Calculated properties

compound & symmetry & system & method & ΔH$_f$ [eV per atom] \\
\hline
Na2PbI4 & Imma & Imma order with 46% unlike pairs & DFT-PBEsol & -1.12 \\